compound & system & theory & remark & distance from the attacked Se to the leaving Se [Å] & distance from the attacked Se to the molecule's Br [Å] & distance from the molecule's Br to the transferred H [Å] & distance from the leaving Se to the transferred H [Å] \\
\hline
amorphous phase of GeSe2 & reaction Se-Se + HBr → Se-Br + H-Se of one molecule with one Se-Se bond, at one 2.34 Å bond picked for a low transition state and for a low product, with the attacked Se bonded to 1 Se and 1 Ge, and the leaving Se to 1 Se and 1 Ge at an angle of 101° to the bond, in the product & r²SCAN+rVV10 & a learned potential made the glass & 2.84 & 2.45 & 5.51 & 1.48 \\